NiAl (Pm-3m), dissolved Ag, rich limits set by the pure elements or spontaneous vacancies, ignoring other compounds
functional: r2SCAN
remark: this method missed its lab check; this route is in doubt
Ni-rich equilibrium activation enthalpy of diffusion via V_Ni, with its most stable site as the zero of energy: 4.99 eV
equilibrium activation energy Q for diffusion via Ni vacancies in the Al-rich limit, measured from its lowest-energy site: 2.71 eV

NiSi (Pnma), ruthenium impurity atoms dissolved, chemical potentials bounded by the elemental phases or spontaneous vacancy formation, competing compounds not considered
functional: PBEsol on r²SCAN geometries
remark: the same calculation in r2SCAN missed its lab check
Ni-rich equilibrium activation enthalpy of diffusion via V_Ni, with its most stable site as the zero of energy: 4.73 eV
equilibrium activation energy Q for diffusion via Ni vacancies in the Si-rich limit, measured from its lowest-energy site: 3.55 eV